DFT results

Within r²SCAN on HSE06 geometries, the point defect V_O in monoclinic ZrO2 (charge -1, spin 1/2, on the O site with 4 Zr at a mean 2.21 Å, about C1 symmetry, nucleus: Zr with 6 O at 2.10 to 2.29 Å, with the most spin) (remark: hardly checked against measurements for such a metal; the orbital term is left out, and may be large; the isotropic part lacks core polarization; in a test radical the isotropic part was over 25% off the all-electron value) is found to have an axial hyperfine parameter b of ⁹¹Zr (defined by A∥ = a + 2b) of -7.61 MHz.